Simulation summary

* Al₂CdSc₄Mg (R3̄m), Ag substitutional on Mg, substituted fraction x = 1/4: optB88-vdW near-Fermi-level density of states (DOS, window half-width ≈ 0.4 eV) 0.722 states/eV per atom
* iron(III) oxide (R3̄c), neutral H at an interstitial site, 40 atoms per supercell: GGA-PBE near-Fermi-level density of states (DOS, window half-width ≈ 0.4 eV) 0.711 states/eV per atom, spin polarization around the Fermi energy -77.25 %, M_tot per cell 15 Bohr magnetons, largest local magnetic moment (spin contribution) 0.881 Bohr magnetons
* zirconium mononitride (P6₃/mmc), neutral H at an interstitial site, 36-atom supercell at +0.8% (0001) epitaxial strain: DFT-LDA near-Fermi-level density of states (DOS, window half-width ≈ 0.4 eV) 0.244 states/eV per atom
* LiNa₂ (Cmcm): GGA-PBEsol near-Fermi-level density of states (DOS, window half-width ≈ 0.4 eV) 0.475 states/eV per atom, ħω_p (directional average) 5.778 eV, orientation-averaged ρλ product 13.38 10⁻¹⁶ Ω m², mixing enthalpy (reference states: Na and Li, both in space group P63/mmc) 39.88 meV atom⁻¹
* MoWTi₂Si₄ (Pmm2), Sb substitutional on Si (next to 2 Mo, 6 Si, 3 Ti and 1 W), 25% Sb substitution: GGA-PBEsol near-Fermi-level density of states (DOS, window half-width ≈ 0.4 eV) 0.602 states/eV per atom
* W₂NbCN₂ (P3m1): MS2 near-Fermi-level density of states (DOS, window half-width ≈ 0.4 eV) 0.286 states/eV per atom
* IrNiGe (P4/nmm): GGA-PBE (remark: doubtful: the average over energy may be far from the value at the Fermi level itself, and can even change the other way) near-Fermi-level density of states (DOS, window half-width ≈ 0.4 eV) 0.848 states/eV per atom
* Si₂CGe (Pm): DFT-LDA near-Fermi-level density of states (DOS, window half-width ≈ 0.4 eV) 0.136 states/eV per atom